DFT results

Ca8Al8O19 [Cm, no. 8] | HSE06 | volume: 11.6 Å³ per atom
Be15FeO16 [Cm, no. 8] | r2SCAN | bulk modulus: 216 GPa
CaTeO3 [Pca21] | r2SCAN+rVV10 | formation energy: -2.13 eV per atom; vs experimental value: CaTeO3 (phase not stated): formation enthalpy -1123 kJ/mol, or -2.328 eV/atom
ordered KTe0.5S1.5 [Pnma, no. 62] | r2SCAN+rVV10 | density: 2.96 g/cm³ | energy above competing phases: 15 meV/atom | cohesive energy: 3.13 eV/atom
NaMn(SeO4)2 [C2/m, no. 12] | HSE06 | calculated least direct gap: 2.95 eV
SrFe31 [Fm-3m, no. 225] | r2SCAN | volume: 12.2 Å³ per atom
AsSe2 [C2, no. 5] | HSE06 | calculated least direct gap: 1.07 eV | calculated band gap with spin-orbit coupling: 1.01 eV
Y3AsTe2 [I4/mmm, no. 139] | r2SCAN+rVV10 | formation energy: -1.68 eV per atom